{"compound": "SrPbCo4C4", "space_group": "#97", "method": "GGA-PBEsol", "E_f [eV per atom]": 0.43}
{"compound": "Ni4Ru3Al", "space_group": "Pmmm", "system": "+1.5% biaxial strain in the (001) plane", "method": "GGA-PBEsol", "near-Fermi-level density of states (DOS, window half-width ≈ 0.2 eV) [states/eV per atom]": 1.201, "strain energy per atom [meV atom⁻¹]": 4.993, "mean in-plane stress σ∥ (positive = tensile) [GPa]": 4.301}